Calculated properties

Formula & Space group & Case & Functional & Theoretical band gap Eg [eV] \\
\hline
L12 NiAu3 & Pm-3m & +3% uniaxial strain along [110] & PBEsol & 0.00 \\
MgCdSe₂ (magnesium cadmium selenide) & Aem2 & - & HSE06@PBE & 2.37 \\
SrCdF₄ (strontium cadmium fluoride) & P4/mmm & - & PBEsol & 3.96 \\
Cs₄AgF₅ (cesium silver fluoride) & C2/m & - & HSE06@PBE & 5.01 \\